Computed values

Task: estimate the r²SCAN result for the (001) surface of Zr2Cr4Si5 [Ibam] (no spin).
Answer: surface energy σ 2.09 J/m2

Task: estimate the r2SCAN+D4 result for the (001) face of Cu2ZrCl6 [P1].
Answer: surface energy σ 0.12 J/m2

Q: What does r²SCAN give for the (120) face of Li3PS4 [Pmn21]?
A: The surface energy σ is 0.27 J/m2.

Task: estimate the r2SCAN+rVV10 result for the (110) face of Tl5Nb2S4Br9 [Immm].
Answer: surface energy σ 0.19 J/m2

Q: What does r²SCAN give for the (10-11) face of Nb2ReMn3 [P63/mmc]?
A: The surface energy σ is 2.57 J/m2.

Task: estimate the r²SCAN result for the (10-14) surface of calcite-type ScBO3 [R-3c].
Answer: surface energy σ 0.96 J/m2

Q: What does r2SCAN+rVV10 give for the (0001) face of NaRhSe2 [P-3m1] (remark: may be polar)?
A: The surface energy σ is 1.15 J/m2.

Task: estimate the r²SCAN result for the (100) face of TlAg7Ga8O16 [P1].
Answer: surface energy σ 0.92 J/m2

Q: What does r²SCAN give for the (111) face of Li8Nb2O9 [P-1]?
A: The surface energy σ is 0.87 J/m2.

Q: What does r2SCAN+rVV10 give for the (0001) face of MgAl2Se4 [R-3m]?
A: The surface energy σ is 0.12 J/m2.

Q: What does r²SCAN give for the (103) surface of La3Zn4Ga4 [Immm]?
A: The surface energy σ is 1.16 J/m2.

Q: What does r²SCAN give for the (10-12) surface of 4H-BaRuO3 [P63/mmc]?
A: The surface energy σ is 1.14 J/m2.

Q: What does r2SCAN+rVV10 give for the (321) surface of Sm3Au3Sb4 [I-43d] (remark: may be polar)?
A: The surface energy σ is 1.20 J/m2.

Task: estimate the r²SCAN result for the (10-10) surface of La3Pd2Cu3 [P-62m].
Answer: surface energy σ 0.95 J/m2

Q: What does r²SCAN give for the (001) face of ZnInGaO4 [Imma]?
A: The surface energy σ is 1.13 J/m2.

Q: What does r²SCAN give for the (100) face of Sc2Mn3Ir [C2/m]?
A: The surface energy σ is 1.88 J/m2.

Task: estimate the r²SCAN result for the (110) face of Hf3Zn4Ga4 [Immm].
Answer: surface energy σ 1.30 J/m2

Q: What does r2SCAN+rVV10 give for the (110) surface of Sc2BC2 [I4/mmm]?
A: The surface energy σ is 1.51 J/m2.

Task: estimate the r²SCAN result for the (110) face of BaYF5 [C2/c].
Answer: surface energy σ 0.55 J/m2

Q: What does r²SCAN give for the (011) surface of Sc6Rh2Al [Immm]?
A: The surface energy σ is 1.37 J/m2.

Q: What does r²SCAN give for the (10-1) surface of Zn15PdO16 [P1]?
A: The surface energy σ is 1.04 J/m2.

Task: estimate the r2SCAN+rVV10 result for the (101) face of orthorhombic CaZrO3 [Pnma].
Answer: surface energy σ 1.54 J/m2

Task: estimate the r²SCAN result for the (310) face of Zr4CoCu [I422].
Answer: surface energy σ 1.79 J/m2

Q: What does r²SCAN give for the (310) face of CuNi2O4 [Fd-3m]?
A: The surface energy σ is 1.34 J/m2.

Q: What does r²SCAN give for the (201) surface of ScHf5N4 [C2/m]?
A: The surface energy σ is 2.27 J/m2.

Q: What does r2SCAN+rVV10 give for the (11-2) surface of Ag16Zn8CrSn7Te8S24 [Cm] (remark: may be polar)?
A: The surface energy σ is 0.58 J/m2.

Task: estimate the r²SCAN result for the (221) surface of Dy2MgSi2 [P4/mbm].
Answer: surface energy σ 1.48 J/m2

Task: estimate the r²SCAN result for the (102) face of SrBe8Cd7Si16As32 [I-4].
Answer: surface energy σ 0.69 J/m2

Q: What does r2SCAN+rVV10 give for the (20-1) surface of BiIn3S6 [P21/m]?
A: The surface energy σ is 0.41 J/m2.

Task: estimate the r2SCAN+rVV10 result for the (001) surface of SbPO2F6 [P-1].
Answer: surface energy σ 0.12 J/m2

Q: What does r2SCAN+rVV10 give for the (10-11) face of NaBiTe2 [R-3m]?
A: The surface energy σ is 0.47 J/m2.

Q: What does r2SCAN+rVV10 give for the (010) surface of Mg2PN3 [Cmc21]?
A: The surface energy σ is 1.81 J/m2.